Compound	Symmetry	System	Functional	Remark	Result
diamond cubic silicon	Fd$\bar{3}$m, cubic	point defect Pt$_\text{Si}$, defect charge +1, spin moment 1 μ$_{B}$, phonon-electron scattering not included	PBEsol (partly with r²SCAN force constants) + T-matrix and Boltzmann transport	the same calculation in r2SCAN missed its lab check on dopants that give free carriers; leaves out scattering by the defect's spin or reorientation; rough, as it's largely extrapolated to long waves; rough, as its electronic state depends on the k-points	lattice thermal conductivity at 300 K (1e21 defects/cm³) 10.3 W/(m K)
NH$_{3}$* → NH$_{2}$* + H* on EtCp-precovered Ir(111) (1.9 EtCp/nm²)	-	supercell area of 1.61 nm²	RPBE//rev-vdW-DF2	not checked against measurements	reaction energy (each species adsorbed separately) 0.26 eV
c-boron nitride	-	point defect C$_\text{i}$, charge state +1, 1 unpaired electron, free-carrier scattering neglected, defect concentration 1 × 10²⁰ cm⁻³	PBEsol (partly with r²SCAN force constants) + T-matrix and Boltzmann transport	the same calculation in r2SCAN missed its lab check on dopants that give free carriers; the defect's scattering is probably a little low; leaves out scattering by the defect's spin or reorientation; from a small supercell, whose images affect the defect strongly	mean phonon-defect scattering rate (3 THz) 0.42 ns⁻¹; mean phonon-defect scattering rate (4 THz) 1.5 ns⁻¹; mean phonon-defect scattering rate (6 THz) 12 ns⁻¹; mean phonon-defect scattering rate (8 THz) 71 ns⁻¹; mean phonon-defect scattering rate (12 THz) 230 ns⁻¹; mean phonon-defect scattering rate (16 THz) 150 ns⁻¹
aqueous-phase complex formation equilibrium [Ru(H$_{2}$O)$_{6}$]³⁺ + CH$_{3}$S⁻ ⇄ [Ru(CH$_{3}$S)(H$_{2}$O)$_{5}$]²⁺ + H$_{2}$O	-	ligand, in any protonation state: methanethiolate	LC-ωPBE-D3(BJ)/SMD//B3LYP-D4 with no outer waters	the same calculation in ωB97M-V/SMD missed its lab check; the method's mean absolute error on like measurements is 8.8 log units	log10 of the binding constant at 25 °C 36.2
Ni-doped tetragonal (P42/nmc) ZrO$_{2}$ with Ni on 3.12% of cation sites and compensating vacancies on 1.56% of O sites	-	fully relaxed, single Zr$_{31}$NiO$_{63}$ SQS	DFT-HSE06	not checked against measurements	shortest edge of the pseudocubic cell 5.073 Å; middle edge of the pseudocubic cell 5.073 Å; longest edge of the pseudocubic cell 5.187 Å
amorphous InGaZnO_x (In/Ga/Zn molar ratio 1/3/6)	-	Zn atom (bonded to 4 O; 3.89 Å from the defect) at an O vacancy (charge +2; the missing O was bonded to 1 In, 1 Ga and 1 Zn; nearest metals Ga at 2.3 Å, Zn at 2.4 Å, In at 2.5 Å, Ga at 2.7 Å and Zn at 3.2 Å)	DFT-r2SCAN	not checked against measurements; a learned potential made the glass; without the cell's charged background, about 0.2 eV higher per unit of positive charge; with the core hole its sign may differ	initial-state Zn 1s binding-energy shift (relative to its element's mean in the defect-free film) 0.47 eV; initial-state Zn 1s binding-energy shift (relative to the same atom without the defect) 0.43 eV
wurtzite GaN	P63mc	Sb on Ga's site, charge +1, spin 1/2, about C3v symmetry, nucleus: Ga with 4 N at 1.92 to 1.97 Å, 3.88 Å from the atom with the most spin, mean of 6 alike	r²SCAN on HSE06 geometries	-	quadrupole coupling eQVzz/h of ⁶⁹Ga 12.8 MHz; net spin on the atom (in its Voronoi cell) 0.002 electrons
oxygen vacancy with incorporated chlorine near the interface of amorphous SiO$_{2}$ on amorphous InGaZnO$_{4}$, model 2	-	0.5 Å into the a-InGaZnO$_{4}$ from interface 1	DFT-r2SCAN	one site in one model; includes a wider rearrangement of the stack; not checked against measurements	binding energy (positive if bound) relative to a free Cl atom (charge +1 before and after) 4.54 eV
wurtzite BeO	P63mc	vacancy of O, charge -2	DFT-r2SCAN	such values missed their lab check	initial-state O 1s binding-energy shift from the perfect crystal (mean over 2 atoms 2.6 Å from the defect's centre) -1.02 eV; initial-state O 1s binding-energy shift from the perfect crystal (mean over 2 atoms 2.7 Å from the defect's centre, the 3rd highest in value of 3 sorts there) -1.23 eV; initial-state O 1s binding-energy shift from the perfect crystal (one atom 2.7 Å from the defect's centre, the 2nd highest in value of 3 sorts there) -1.06 eV; initial-state O 1s binding-energy shift from the perfect crystal (mean over 2 atoms 2.7 Å from the defect's centre, the highest in value of 3 sorts there) -0.90 eV; initial-state O 1s binding-energy shift from the perfect crystal (one atom 2.8 Å from the defect's centre, the lower in value of 2 sorts there) -1.53 eV; initial-state O 1s binding-energy shift from the perfect crystal (mean over 2 atoms 2.8 Å from the defect's centre, the higher in value of 2 sorts there) -1.23 eV
a-InGaZnO$_{4}$ at a low density of 4.75 g/cm³	-	24 Ga atoms, pristine, quenched model 5	LAK on r²SCAN geometries	such values missed their lab check; a learned potential made the glass	mean size of the quadrupole coupling C_Q of ⁷¹Ga (over all) 16.8 MHz; mean size of the quadrupole coupling C_Q of ⁷¹Ga (over the 20 bonded to 4 O) 17.6 MHz; mean size of the quadrupole coupling C_Q of ⁷¹Ga (over the 4 bonded to 5 O) 12.3 MHz
monoclinic hafnium oxide	-	(H$_\text{i}$ + N$_\text{i}$) complex, charge +1, spin 1/2, about C1 symmetry, nucleus: Hf with 7 O at 2.03 to 2.30 Å and 1 N at 2.86 Å, 2.86 Å from the atom with the most spin	DD-PBE0 on HSE06 geometries	this charge is never the stable one	net spin on the atom (in its Voronoi cell) 0.004 electrons
otherwise bare Si$_{0.5}$Ge$_{0.5}$(001)-2×1 surface, biaxially strained by −2.0% to match the in-plane lattice of Si	-	reaction BH* → B* + H* (decomposition of an adsorbed fragment; the group's H moves to a surface Ge atom that is bonded to its site) bridging neighbouring atoms of two dimers in one row (Si and Si), 2.36 nm² supercell	transition-state theory on rev-vdW-DF2//r²SCAN+rVV10	r2SCAN+rVV10 missed its lab check on barriers; one random arrangement of the alloy; the reference surface relaxed to a lower form; the surface rearranged as it relaxed	log10 of the rate constant of crossing the barrier in s⁻¹ (400 °C) -0.5; log10 of the rate constant of crossing the barrier in s⁻¹ (600 °C) 2.7; log10 of the rate constant of crossing the barrier in s⁻¹ (800 °C) 4.8; log10 of the rate constant of crossing the barrier in s⁻¹ (1000 °C) 6.2
reaction W((CH3)3CN)2(N(CH3)2)2* + H* → W((CH3)3CN)2(N(CH3)2)* + HN(CH3)2* on Si-terminated tetragonal WSi2(112)	-	-	r²SCAN+rVV10//rev-vdW-DF2	this method puts whole depositions too far uphill	reaction energy (each species adsorbed separately) -1.11 eV
zinc-blende AlAs	F-43m	interstitial H, charge -1	DFT-r2SCAN	such values missed their lab check, which had only other elements	initial-state Al 2p binding-energy shift from the perfect crystal (mean over 2 atoms 1.9 Å from the defect's centre) -0.45 eV; initial-state Al 2p binding-energy shift from the perfect crystal (mean over 2 atoms 2.6 Å from the defect's centre) -0.37 eV; initial-state Al 2p binding-energy shift from the perfect crystal (mean over 2 atoms 4.5 Å from the defect's centre) -0.32 eV; initial-state Al 2p binding-energy shift from the perfect crystal (one atom 4.7 Å from the defect's centre) -0.26 eV
α-cristobalite SiO2(101) with 4.9 single silanols per nm²	-	reaction O-Zr(C5H5)(NMe2)2* + H2O + H2O → O-Zr(C5H5)(NMe2)(OH)* + HNMe2 + H2O (co-reactant's ligand exchange; following O-H* + ZrCp(NMe2)3 → O-Zr(C5H5)(NMe2)2* + HNMe2; the grafted Zr is bonded to one O of the surface), 1.63 nm² cell	HSE06-D3(BJ)//r²SCAN+rVV10	not checked against measurements	co-adsorption energy of both molecules before reaction (negative if bound) -1.34 eV; reaction energy (from the separated reactants to the separated products) -0.47 eV; reaction energy (from the separated reactants to the separated products, at the best site found) -0.54 eV; reaction energy (from the separated reactants to the adsorbed products, before desorption) -1.36 eV; desorption energy of both gaseous products 0.88 eV
dissociative attachment process e + HC$_{3}$N → H⁻ + NCCC in the gas phase	-	parent molecule: cyanoacetylene	CCSD(T)//ωB97X-D3(BJ)	not checked against measurements	thermochemical threshold energy at 0 K 5.08 eV